First-principles data

Task: estimate the binary-encounter-Bethe (BEB) theory on Hartree-Fock orbitals with an ωB97M-V threshold result for gaseous ClO3F (name: fluorotrioxochlorine) (remark: not checked against measurements).
Answer: total electron-impact ionization cross section Q_ion(200 eV) 5.88 Å², total electron-impact ionization cross section Q_ion(500 eV) 3.87 Å² and total electron-impact ionization cross section Q_ion(1000 eV) 2.46 Å²

Q: What does binary-encounter-Bethe (BEB) theory on Hartree-Fock orbitals with an ωB97M-V threshold give for gaseous (COF)2 (name: oxalyl fluoride) (remark: not checked against measurements)?
A: The total electron-impact ionization cross section Q_ion(200 eV) is 6.23 Å², the total electron-impact ionization cross section Q_ion(500 eV) is 4.12 Å² and the total electron-impact ionization cross section Q_ion(1000 eV) is 2.63 Å².

Q: What does binary-encounter-Bethe (BEB) theory on Hartree-Fock orbitals with an ωB97M-V threshold give for gaseous SnCl4 (name: tin tetrachloride) (remark: not checked against measurements)?
A: The total electron-impact ionization cross section Q_ion(200 eV) is 11.0 Å², the total electron-impact ionization cross section Q_ion(500 eV) is 6.30 Å² and the total electron-impact ionization cross section Q_ion(1000 eV) is 3.77 Å².

Q: What does binary-encounter-Bethe (BEB) theory on Hartree-Fock orbitals with an ωB97M-V threshold give for gaseous CH2FCF3 (name: 1,1,1,2-tetrafluoroethane) (remark: not checked against measurements; its ionization threshold is unsure)?
A: The total electron-impact ionization cross section Q_ion(200 eV) is 6.70 Å², the total electron-impact ionization cross section Q_ion(500 eV) is 4.49 Å² and the total electron-impact ionization cross section Q_ion(1000 eV) is 2.87 Å².

Q: What does binary-encounter-Bethe (BEB) theory on Hartree-Fock orbitals with an ωB97M-V threshold give for gaseous ZnF2 (name: zinc difluoride) (remark: not checked against measurements)?
A: The total electron-impact ionization cross section Q_ion(200 eV) is 4.56 Å², the total electron-impact ionization cross section Q_ion(500 eV) is 3.25 Å² and the total electron-impact ionization cross section Q_ion(1000 eV) is 2.17 Å².

Q: What does binary-encounter-Bethe (BEB) theory on Hartree-Fock orbitals with an ωB97M-V threshold give for gaseous SnF2(OH)2 (name: difluorodihydroxotin) (remark: not checked against measurements)?
A: The total electron-impact ionization cross section Q_ion(200 eV) is 7.17 Å², the total electron-impact ionization cross section Q_ion(500 eV) is 4.61 Å² and the total electron-impact ionization cross section Q_ion(1000 eV) is 2.90 Å².

Q: What does binary-encounter-Bethe (BEB) theory on Hartree-Fock orbitals with an ωB97M-V threshold give for gaseous CoF3 (name: cobalt trifluoride) (remark: not checked against measurements; Hartree-Fock's electronic state may differ from DFT's)?
A: The total electron-impact ionization cross section Q_ion(200 eV) is 5.12 Å², the total electron-impact ionization cross section Q_ion(500 eV) is 3.59 Å² and the total electron-impact ionization cross section Q_ion(1000 eV) is 2.35 Å².

Q: What does binary-encounter-Bethe (BEB) theory on Hartree-Fock orbitals with an ωB97M-V threshold give for gaseous ClF2 (name: chlorine difluoride) (remark: not checked against measurements)?
A: The total electron-impact ionization cross section Q_ion(200 eV) is 4.23 Å², the total electron-impact ionization cross section Q_ion(500 eV) is 2.74 Å² and the total electron-impact ionization cross section Q_ion(1000 eV) is 1.73 Å².

Task: estimate the binary-encounter-Bethe (BEB) theory on Hartree-Fock orbitals with an ωB97M-V threshold result for gaseous GeCl4 (name: germanium tetrachloride) (remark: not checked against measurements).
Answer: total electron-impact ionization cross section Q_ion(200 eV) 10.8 Å², total electron-impact ionization cross section Q_ion(500 eV) 6.18 Å² and total electron-impact ionization cross section Q_ion(1000 eV) 3.70 Å²

Task: estimate the binary-encounter-Bethe (BEB) theory on Hartree-Fock orbitals with an ωB97M-V threshold result for gaseous ZrF4(CO) (name: carbonyltetrafluorozirconium) (remark: not checked against measurements; its ionization threshold is unsure; Hartree-Fock's electronic state may differ from DFT's).
Answer: total electron-impact ionization cross section Q_ion(200 eV) 8.56 Å², total electron-impact ionization cross section Q_ion(500 eV) 5.72 Å² and total electron-impact ionization cross section Q_ion(1000 eV) 3.66 Å²

Q: What does binary-encounter-Bethe (BEB) theory on Hartree-Fock orbitals with an ωB97M-V threshold give for gaseous XeF3 (name: xenon trifluoride) (remark: not checked against measurements; its ionization threshold is unsure)?
A: The total electron-impact ionization cross section Q_ion(200 eV) is 6.05 Å², the total electron-impact ionization cross section Q_ion(500 eV) is 3.91 Å² and the total electron-impact ionization cross section Q_ion(1000 eV) is 2.47 Å².

Q: What does binary-encounter-Bethe (BEB) theory on Hartree-Fock orbitals with an ωB97M-V threshold give for gaseous RhF5 (name: rhodium pentafluoride) (remark: not checked against measurements; its ionization threshold is unsure; Hartree-Fock's electronic state may differ from DFT's)?
A: The total electron-impact ionization cross section Q_ion(200 eV) is 7.63 Å², the total electron-impact ionization cross section Q_ion(500 eV) is 5.25 Å² and the total electron-impact ionization cross section Q_ion(1000 eV) is 3.40 Å².

Q: What does binary-encounter-Bethe (BEB) theory on Hartree-Fock orbitals with an ωB97M-V threshold give for gaseous H2O (name: water) (remark: not checked against measurements)?
A: The total electron-impact ionization cross section Q_ion(200 eV) is 2.03 Å², the total electron-impact ionization cross section Q_ion(500 eV) is 1.27 Å² and the total electron-impact ionization cross section Q_ion(1000 eV) is 0.790 Å².

Q: What does binary-encounter-Bethe (BEB) theory on Hartree-Fock orbitals with an ωB97M-V threshold give for gaseous C2F5CN (name: pentafluoropropionitrile) (remark: not checked against measurements; its ionization threshold is unsure)?
A: The total electron-impact ionization cross section Q_ion(200 eV) is 8.90 Å², the total electron-impact ionization cross section Q_ion(500 eV) is 5.94 Å² and the total electron-impact ionization cross section Q_ion(1000 eV) is 3.80 Å².

Task: estimate the binary-encounter-Bethe (BEB) theory on Hartree-Fock orbitals with an ωB97M-V threshold result for gaseous B(O)H (name: hydridooxoboron) (remark: not checked against measurements).
Answer: total electron-impact ionization cross section Q_ion(200 eV) 2.79 Å², total electron-impact ionization cross section Q_ion(500 eV) 1.71 Å² and total electron-impact ionization cross section Q_ion(1000 eV) 1.06 Å²

Task: estimate the binary-encounter-Bethe (BEB) theory on Hartree-Fock orbitals with an ωB97M-V threshold result for gaseous TaF5(OH2) (name: aquapentafluorotantalum) (remark: not checked against measurements; its ionization threshold is unsure; Hartree-Fock's electronic state may differ from DFT's).
Answer: total electron-impact ionization cross section Q_ion(200 eV) 9.30 Å², total electron-impact ionization cross section Q_ion(500 eV) 6.26 Å² and total electron-impact ionization cross section Q_ion(1000 eV) 4.01 Å²